First-principles data

Nb2Ru intermetallic (space group P-3m1, trigonal), (10-10)-oriented surface, 3.9 Å slab; r²SCAN+SOC; density of states within about 0.2 eV of the Fermi energy 1.206 states/eV per atom
Ca2Al2O5 (space group Ima2); DFT (r2SCAN) (remark: doubtful); orientationally averaged effective hole mass (harmonic average) 1.296 m₀